First-principles data

| compound | case | theory | calculated band gap [eV] |
|---|---|---|---|
| Ti2Sn2WSe10 | sheet | HSE06 | 0.00 |